Calculated properties

Crystal & Space group & System & Functional & Remark & Defect formation enthalpy ΔHf [eV] \\
\hline
AlBa3N3 & P6_3/m, hexagonal & Al(i)^0, supercell size: 42 atoms, reference: pure elements & PBEsol & - & -0.1 \\
Al5Pt4Rh & P4/m, tetragonal & V(Al)^0 (8-fold site), supercell size: 30 atoms, reference: pure elements & PET-OMAD-S (machine-learned potential) & doubtful: it relaxed to a cell whose proportions differ from the given one's by over 8% & 1.1 \\
Bi2Pd & Pa-3, cubic & Bi(Pd)^0, 24-atom cell, Bi-rich growth conditions & PBEsol & doubtful & 0.9 \\
NNiOSc & Pmmm, orthorhombic & V(N)^0, supercell size: 32 atoms, reference: pure elements & PBEsol & - & 1.5 \\
Hf3IrRu2 & P4/mmm, tetragonal & Ru(Ir)^0, supercell size: 24 atoms, reference: pure elements & MACE-MPA-0 (machine-learned potential) & - & 0.2 \\
Ca2NiPt3Si4 & P-4m2, tetragonal & Si(i)^0, supercell size: 30 atoms, reference: pure elements & PBEsol & - & 1.3 \\
Ag2P2O7 & C2/m & neutral O vacancy (site 2 of 3), 33-atom cell, from the pure elements & BLYP & doubtful: it includes the strain energy of another functional's geometry & 2.3 \\
Sc3Ni7B2 & C2/m & neutral N interstitial, 36-atom cell, from the pure elements & OFR2 & doubtful: it includes the strain energy of another functional's geometry & -0.4 \\
Mo3Se8Ti & P-6m2, hexagonal & H(i)^0, supercell size: 36 atoms, reference: pure elements & r2SCAN & doubtful: it includes the strain energy of another functional's geometry & 0.1 \\
In4Al2N3P3 & Cm & neutral In vacancy (next to 3 N and 1 P), 36-atom cell, from the pure elements & PBEsol & - & 2.7 \\
Ag14AuBi & Amm2, orthorhombic & V(Ag)^0 (site 5 of 7), supercell size: 32 atoms, reference: pure elements & BLYP & doubtful: it includes the strain energy of another functional's geometry & 0.3 \\
AgNi6S8 & R-3, rhombohedral & V(S)^0 (next to 1 Ag and 3 Ni), supercell size: 30 atoms, reference: pure elements & r2SCAN+rVV10 & doubtful: it includes the strain energy of another functional's geometry & 1.4 \\
Cd4Se2Te3Zn & Imm2, orthorhombic & V(Cd)^0 (site 4 of 4), supercell size: 30 atoms, reference: pure elements & PBEsol & - & 2.7 \\
BaSr2Mg & C2/m & neutral Sr-on-Ba antisite, 32-atom cell, from the pure elements & r2SCAN+SOC & doubtful: it includes the strain energy of another functional's geometry & 0.1 \\
FeO4P & P-1, triclinic & V(O)^0 (site 3 of 4), supercell size: 36 atoms, reference: pure elements & PBEsol & - & 4.1 \\
ordered Sc2Ga2.5Al0.5 & P4/m, tetragonal & Al(Ga)^0 (9-fold site), supercell size: 30 atoms, reference: pure elements & SevenNet-l3i5 (machine-learned potential) & - & 0.3 \\
Al3Ru5Ta2 & P-1, triclinic & Al(Ru)^0 (site 2 of 3), supercell size: 30 atoms, reference: pure elements & SG4 & doubtful: it includes the strain energy of another functional's geometry & 0.8 \\
MgHgZn2Te4 & R3m & neutral Zn vacancy (site 2 of 2), 32-atom cell, from the pure elements & PBEsol & - & 2.1 \\
Al6AuPd5 & P2/m, monoclinic & Au(Pd)^0 (site 2 of 3), supercell size: 24 atoms, reference: pure elements & LDA & doubtful: it includes the strain energy of another functional's geometry & 0.9 \\
CNbSnTi & P-3m1, trigonal & V(C)^0 (next to 6 Nb), supercell size: 32 atoms, reference: pure elements & SevenNet-0 (machine-learned potential) & - & 1.7 \\
S8Sc6Zr & Fm-3m, cubic & V(S)^0 (5-fold site), supercell size: 30 atoms, reference: pure elements & PBEsol & - & 4.0 \\
CrMo4 & I4/m, tetragonal & V(Mo)^0, 25-atom cell, Mo-rich growth conditions & PBEsol & - & 2.9 \\
Cd2O7P2 & P-1, triclinic & V(O)^0 (site 5 of 7), supercell size: 44 atoms, reference: pure elements & HSE06 & doubtful: it includes the strain energy of another functional's geometry & 4.4 \\
La2Ni3Si4Zn & P-4m2, tetragonal & Si(i)^0, supercell size: 30 atoms, reference: pure elements & HSE06 & doubtful: it includes the strain energy of another functional's geometry & 1.5 \\